Au2Ag [P63/mmc], on the lattice of Au2In; DFT-LDA; electronic density of states near the Fermi level (within about 0.2 eV): 0.276 states/eV per atom
GeSi6C [Pm, monoclinic], (010) plane strained biaxially by +2%; GGA-PBEsol (remark: doubtful); electronic density of states near the Fermi level (within about 0.2 eV): 0.122 states/eV per atom
V2Re3CoGa2 [R3m, rhombohedral], at the lattice parameters of V2Mn3CoGa2; GGA-PBEsol; electronic density of states near the Fermi level (within about 0.2 eV): 0.576 states/eV per atom
Nb5C2N3 [R-3m, rhombohedral], +3% biaxial (10-10) strain at constant perpendicular cell length; GGA-PBE (remark: doubtful); electronic density of states near the Fermi level (within about 0.2 eV): 0.429 states/eV per atom